First-principles data

the gas-phase oxidative addition Pt(acac)2 + CH3OH → PtH(CH3O)(acac)2 (acac: acetylacetonate) was studied in ωB97X-D3(BJ), where its Hirshfeld charge on the Pt in the product equals 0.62 e.